First-principles data

| formula | case | method | remark | result |
|---|---|---|---|---|
| O vacancy with added N near the amorphous SiO2/amorphous InGaZnO4 interface (model 2) | a-InGaZnO4 side of interface 1, d = 1.2 Å | DFT-r2SCAN | one site in one model; one charge is only metastable; the glass itself may hold the carrier; the same calculation in HSE06 missed its lab check | thermodynamic charge-state transition energy (0/-1) measured from the valence band top of amorphous InGaZnO4 2.01 eV |
| near-interfacial V_O in an amorphous Al2O3/InGaZnO4 bilayer, both layers amorphous | 3.1 Å deep in the a-Al2O3 layer measured from interface 2, bonded to 3 Al | DFT-r2SCAN | one site in one model; one charge is only metastable; the same calculation in HSE06 missed its lab check | thermodynamic charge-state transition energy (+1/0) measured from the valence band top of amorphous InGaZnO4 2.71 eV |